DFT results

Q: What does PBEsol give for Ag₇Sn (No. 187)?
A: The ΔE_f is -0.02 eV atom⁻¹.

Task: estimate the r²SCAN result for LiBa₂Ag₃Bi₄ (No. 99).
Answer: ΔE_f -0.56 eV atom⁻¹

Task: estimate the r²SCAN result for Y2NiMnO6 (P21/c).
Answer: ΔE_f -2.86 eV atom⁻¹

Task: estimate the r2SCAN+rVV10 result for La4ScTe5 (R-3m).
Answer: ΔE_f -1.72 eV atom⁻¹